NaLi₃Np₂S₆ (C2/m, monoclinic) was studied in r²SCAN, where its average volume per atom equals 20.7 Å^3/atom.
LaAuAl4Ge2 (R-3m) was studied in r²SCAN, where its minimum Au–Al interatomic distance equals 2.57 Å, its minimum Al–Ge interatomic distance equals 2.59 Å and its minimum La–Ge interatomic distance equals 3.11 Å.
Within r2SCAN+U shifted to the HSE06 gap, Fe₆O₇F₅ (C2, monoclinic) is found to have a refractive index for 589 nm light polarised parallel to the a-axis of 2.04, a refractive index n along [010] at λ = 589 nm of 3.12 and a refractive index along the c axis at 589 nm of 3.47.
Within r²SCAN, ScCoNiB₂ (I4̄m2, tetragonal) is found to have a real part of the relative permittivity at 633 nm of -8.5 and an imaginary dielectric function ε2(633 nm) of 19.
FrZnH3 (P21/c) was studied in r²SCAN, where its r²SCAN bandgap excluding SOC equals 4.04 eV.
Within r²SCAN, Cu₂CoGeSe₄ (Pmn2₁, orthorhombic) is found to have a ΔEf of -0.31 eV/atom.
Within r2SCAN+rVV10, C₄H₂N₅NaO (P2₁/c, monoclinic) is found to have an electron effective mass m* of 9.60 m0.
Within r²SCAN, LaNiIr (C2/m, monoclinic) is found to have a ΔEf of -0.49 eV/atom.